First-principles data

| formula | symmetry | system | theory | remark | result |
|---|---|---|---|---|---|
| NdNi2Si2 | I4/mmm | - | DFT-PBEsol | - | B_0 141 GPa |
| cubic NF₃ | Fd3̄ | (100) face | r2SCAN+rVV10 | - | surface energy per unit area 0.04 J/m2 |
| tetragonal FeSbO₄ | I4₁md | - | r2SCAN+U | - | elastic shear modulus 103 GPa; Young modulus 265 GPa |
| trigonal Be₃AlTi₄N₇ | P3m1 | - | DFT (r2SCAN) | - | mass per unit volume 4.35 g/cc; energy relative to competing phases 57 meV per atom; cohesion energy 6.09 eV per atom; electronic DOS g(E_F) 0.23 per eV per atom |
| InBr3 | Pnna | temperature: 300 | Boltzmann equation in PET-MAD, on a structure that the potential relaxed and DFT didn't | - | coherence fraction κ_C/κ_L at room temperature (MLIP, BTE) 15.32 %; MLIP-BTE ratio of four-phonon to total scattering for heat-conducting modes at room temperature 11.9 %; κ-weighted median phonon MFP (MLIP, BTE, 300 K) 16.8 nm; BTE-calculated a-axis lattice thermal conductivity κ_L at room temperature using a machine learning potential (MLP) 1.10 W m-1 K-1; MLIP-based phonon thermal conductivity in the b direction at room temperature from Boltzmann transport theory 0.73 W m-1 K-1; κ_L along c at room temperature (MLIP-BTE) 0.98 W m-1 K-1 |
| Ag3PSe4 | P-43m | - | hybrid DFT (HSE06) | - | E_form -0.15 eV per atom |
| monoclinic SmY₂Ta₃O₁₂ | C2/c | - | r2SCAN, of the electrons alone, at long wavelengths | - | birefringence 0.115 |
| orthorhombic Fr₂ZrO₃ | Cmce | (010) face | DFT-PBEsol | - | E_vac − E_VBM 3.74 eV |
| MgMn2Se2S | P3m1 | temperature: 300 | DFT (r2SCAN) | without scattering by spins | highest principal lattice thermal conductivity (LTC) at room temperature from an r2SCAN phonon BTE calculation 9.02 W m-1 K-1; κ_L (avg., isotopically pure, 300 K, r2SCAN-BTE) 8.14 W m-1 K-1; phononic thermal conductivity κ_ph parallel to the crystallographic a axis at room temperature from the BTE at the r2SCAN level 9.02 W m-1 K-1; r2SCAN lattice thermal conductivity κ_L in the b direction at room temperature from the phonon Boltzmann equation 9.02 W m-1 K-1; phonon thermal conductivity along the c axis at room temperature from r2SCAN Boltzmann transport calculations 5.89 W m-1 K-1 |
| tetragonal Sn₂SbAs₃ | I4/mmm | (103) face | r2SCAN+rVV10 | - | surface energy per unit area 0.51 J/m2 |
| rhombohedral NaBO₂ | R3̄c | - | DFT (r2SCAN) | - | magnetic moment 0.00 μB/atom |
| orthorhombic LiYAlB₆ | Pmma | - | DFT (r2SCAN) | - | calculated bandgap energy 0.00 eV |
| cubic ZrZn₃ | Pm3̄m | - | DFT-PBEsol | - | E_form -0.27 eV per atom |
| monoclinic BaPbLa₂Ga₂O₈ | P2₁ | - | DFT (r2SCAN) | - | E_form -2.72 eV per atom |
| rhombohedral Sc₃BN | R3̄m | - | DFT (r2SCAN) | - | mass per unit volume 3.51 g/cc; energy relative to competing phases 44 meV per atom; cohesion energy 5.72 eV per atom; electronic DOS g(E_F) 0.68 per eV per atom |
| orthorhombic BeScAlTiO₆ | Pna2₁ | temperature: 300 | Boltzmann equation in r2SCAN | - | mean fractional phonon linewidth at room temperature from r²SCAN Boltzmann transport calculations 1.39 %; r2SCAN BTE coherent share of κ_lat at room temperature 9.13 % |